Calculated properties

Crystal & Symmetry & Method & Remark & Energy of mixing ΔE_mix (reference states: La3Cu4Al4 and La3Cu4In4, both in space group I-43m) [meV/atom] \\
\hline
La3Cu4Al2In2 & Fmm2 & TM & doubtful: it includes the strain energy of another functional's geometry & 5.239 \\